DFT results

[r2SCAN on HSE06 geometries] 4H-SiC (space group P6_3mc), Sc-on-Si substitution next to a C-site vacancy, 4H polytype, charge 0, spin 1/2, on the hexagonal site of C and the quasi-cubic site of Si, about Cs symmetry, nucleus: C with 4 Si at 1.87 to 1.90 Å, 4.9 Å from the atom with the most spin, mean of 2 alike (remark: in a test radical the isotropic part was over 25% off the all-electron value): ¹³C isotropic hyperfine parameter a_iso = 22.3 MHz, dipolar ¹³C hyperfine coupling constant T (A∥ = a_iso + 2T) = 2.93 MHz